A 2D sheet of WMoTe₂S₂ (+1.2% biaxial strain in its plane) was studied in PBE, where its ⟨dNN⟩ equals 2.553 angstrom, its thickness d from the bottommost to the topmost atom equals 3.443 angstrom, its shortest S–neighbor distance in the first coordination shell equals 2.380 angstrom and its distance from S to its farthest first-shell neighbor equals 2.422 angstrom.